Simulation summary

We ran rev-vdW-DF2 on CdCl2-type nickel diiodide (remark: in its own antiferromagnetic order) and found that its net magnetic moment is 0.00 μB/atom.